Computed values

methylated a-SiO2 (SiOCH model) with 2.8 Si-CH3 and 1.4 OH per nm², reaction Ru(tmm)(CO)3 → Ru(tmm)(CO)2* + CO (Ru(tmm)(CO)3 = tricarbonyl(trimethylenemethane)ruthenium) at a full inhibitor layer of pivalic acid (bound by tBuCOOH + OH* → C5H9O2* + H2O; 0.7 per nm²), supercell area 1.45 nm², p_gas = 10 Pa | transition-state theory on optB88-vdW//r2SCAN+rVV10 (remark: not checked against measurements; a spectator ligand has slipped on or left its metal; from a constrained structure, not a true saddle; one patch of a glass that a learned potential made; the constraint may raise the top; the slab may have a lower form; the true top may be higher; with estimated vibrations) | log10 of the site-normalised net rate (s⁻¹) at 150 °C, parallel reactions not considered: -18.7 | log10 of the site-normalised net rate (s⁻¹) at 250 °C, parallel reactions not considered: -15.2 | log10 of the site-normalised net rate (s⁻¹) at 350 °C, parallel reactions not considered: -12.9
amorphous Si3N4 with 4.3 NH2 and 4.3 NH per nm², reaction N-H* + Ru(cymene)(chd) → N-Ru(cymene)(chd·H)* (Ru(cymene)(chd) = (1,3-cyclohexadiene)(p-cymene)ruthenium) at a full inhibitor layer of acetic acid (bound by AcOH + NH2* → C2H3O2* + NH3; 4.3 per nm²), 1.16 nm² cell, gas at 10 Pa | transition-state theory on r2SCAN+rVV10 (remark: not checked against measurements; a spectator ligand has slipped on or left its metal; its edge-sharing tetrahedra may be unusually reactive; one patch of a glass that a learned potential made; the product can fall back, so it assumes a further step that takes 1 s; the slab has a lower form; with estimated vibrations) | log10 of the site-normalised net rate (s⁻¹) at 150 °C, parallel reactions not considered: -27.6 | log10 of the site-normalised net rate (s⁻¹) at 250 °C, parallel reactions not considered: -25.2 | log10 of the site-normalised net rate (s⁻¹) at 350 °C, parallel reactions not considered: -23.6